{"formula": "substrate-free HfO2 film 6 cation layers thick, cut parallel to the (-111) plane of the monoclinic P21/c crystal", "case": "bare, doped with 1 Si for Hf per 44 Å² cell, dopants in the outermost cation layer", "xc": "PBEsol on r2SCAN+rVV10 geometries", "remark": "not checked against measurements", "energy of solution of silicon from α-cristobalite, releasing monoclinic HfO2 [eV per Si]": 1.010, "dopant-induced shift in the vacuum-level step ΔE_vac (dopant side minus far side) [eV]": 0.71}